With transition-state theory on optB88-vdW//r2SCAN+rVV10, we obtain for the reaction O-H* + Hf(OiPr)4 → O-Hf(OiPr)3* + iPrOH (Hf(OiPr)4 = tetraisopropoxohafnium) on amorphous HfO2 surface with an OH density of 6.7 nm⁻² (10 Pa gas pressure, 2.39 nm² cell) (remark: not checked against measurements; one patch of a glass that a learned potential made) an Arrhenius activation energy for desorption of the gaseous product at 250 °C of 0.78 eV and a decadic logarithm of the rate constant for release of the gaseous product from the surface in s⁻¹ at 250 °C of 9.9. With transition-state theory on r2SCAN+rVV10, we obtain for the reaction C6H6O3P* + H* → PhPO3H2 at a full inhibitor layer of phenylphosphonic acid (bound by PhPO3H2 + OH* → PC6H6O3* + H2O; 3.4 per nm²) on amorphous SiO2 surface with an OH density of 4.1 nm⁻² (1.45 nm² supercell) (remark: this method missed its lab check on layers' densities and losses; one patch of a glass that a learned potential made; the slab has a lower form) an Arrhenius activation energy for desorption of the gaseous product at 250 °C of 1.37 eV, a log10(ν_des / s⁻¹) of the gaseous product at 250 °C of 19.2 and a decadic logarithm of the rate constant for release of the gaseous product from the surface in s⁻¹ at 250 °C of 6.0.